- rhombohedral Ti₆CBi in R3̄m: r2SCAN N(EF) with SOC 0.46 per eV per atom
- tetragonal Ga₄Pt₃RuY₂ in P4̄m2: r2SCAN N(EF) with SOC 0.41 per eV per atom
- tetragonal Ta₂YGe₂ in I4/mmm: r2SCAN N(EF) with SOC 0.31 per eV per atom
- cubic InPdIrY in F4̄3m: r2SCAN N(EF) with SOC 0.50 per eV per atom